Computed values

When the (N_O + Ti_Hf) complex in monoclinic HfO2 (#14) (charge 0, spin 1/2, on the O site with 3 Hf at a mean 2.08 Å, about C1 symmetry, nucleus: O with 3 Hf at 2.04 to 2.14 Å, 2.8 Å from the atom with the most spin) is calculated with PBEsol on HSE06 geometries (remark: this charge is never the stable one), the ¹⁷O Fermi contact term is -4.84 MHz, the A_dip(¹⁷O) (A∥ = A_iso + 2A_dip) is -5.52 MHz, the C_Q(¹⁷O) is -0.48 MHz and the spin-up minus spin-down electron count in the atom's Voronoi cell is 0.035 electrons.